Calculated properties

According to rev-vdW-DF2, H2O adsorbed on the Mo(321) surface precovered with 6.3 × 10^14 I atoms/cm² (1.11 nm² cell) has a nearest surface Mo distance from adsorbate O of 2.26 angstrom and a max. O-H bond length (adsorbate) of 0.99 angstrom.